Compound; Space group; Theory; ΔH_f [eV atom⁻¹]
CuAlCl4; I-4; r2SCAN; -1.39